bare Ta(110), surface Ta atom (bonded to H and 10 Ta; level with the adsorbate-free surface's top heavy atom; one of 2 alike) beside the adsorbed product of the step N2H4 → NHNH2* + H* (N2H4 dissociates at a bond to H), coverage 0.81 per nm²
functional: r2SCAN+rVV10
remark: the product may have lower forms
bond length Ta-H: 2.08 Å
shortest bond length Ta-Ta: 2.79 Å
longest bond length Ta-Ta: 3.29 Å